Computed values

Dy2 Er1 O6 Rb3 in C2/m, No. 12 was studied in r²SCAN, where its formation energy equals -2.99 eV per atom.
Within r²SCAN, LaFeAs2 in Pmma is found to have a formation energy of -0.93 eV per atom.
K1 Sb1 Sn1 in P63mc, No. 186 was studied in r²SCAN+rVV10, where its formation energy equals -0.43 eV per atom.
Within r²SCAN, F4 Hg1 Pb1 in I4/mcm, No. 140 is found to have a formation energy of -2.09 eV per atom.
Ga1 O8 Rb1 Si3 in P-1, No. 2 was studied in r²SCAN, where its formation energy equals -2.80 eV per atom.
Within r²SCAN+rVV10, C14H10O5 in P-1 is found to have a formation energy of -0.35 eV per atom.
Al1 Fe1 Ti2 in P4/mmm, No. 123 was studied in r²SCAN, where its formation energy equals -0.32 eV per atom.
Within r²SCAN, Nb6 Ta1 Ti1 in Amm2, No. 38 is found to have a formation energy of 0.01 eV per atom.
Within r²SCAN, Au1 In2 Pd1 in P-3m1, No. 164 is found to have a formation energy of -0.41 eV per atom.
Cl2 Sb1 Se4 Tl5 in Amm2, No. 38 was studied in r²SCAN+rVV10, where its formation energy equals -0.60 eV per atom.
Y2Cu7Al12 in P-3 was studied in r²SCAN, where its formation energy equals -0.32 eV per atom.
Within r²SCAN+U, La2 Mn1 O7 Sb1 in Imma, No. 74 is found to have a formation energy of -2.80 eV per atom.
Within r²SCAN+rVV10, Mn1 Ni2 Te6 in C2/m, No. 12 is found to have a formation energy of -0.26 eV per atom.
Within r²SCAN, F4 K2 O2 Pu1 in C2/m, No. 12 is found to have a formation energy of -3.08 eV per atom.
Mn2 Na1 O4 in Pnma, No. 62 was studied in r²SCAN+U, where its formation energy equals -2.01 eV per atom.
Al4 Ge2 Rh1 Y2 in I4/mmm, No. 139 was studied in r²SCAN, where its formation energy equals -0.83 eV per atom.